With PBE+D3(BJ), we obtain for ordered W0.5Mo0.5Te2 in P2_1/m, no. 11 a formation enthalpy of -0.16 eV/atom.